First-principles data

- Ba2SrSi6N2O12 (P3): WC (remark: doubtful: it includes the strain energy of another functional's geometry) energy of mixing from Ba3Si6N2O12 and Sr3Si6N2O12 in the P-3 structure 1.200 meV/atom
- Mo2SeTe3 (P3m1, trigonal), neutral vacancy on the Te sublattice (site 3 of 3), 24-atom cell, from the pure elements: rVV10 formation energy 2.6 eV
- BiTl (F-43m, cubic): r2SCAN formation energy 0.2 eV/atom
- Al3In2ScN6 (P31m, trigonal), neutral vacancy on the In sublattice, 36-atom cell: PBEsol (remark: doubtful) largest spin moment on one atom 0.463 μB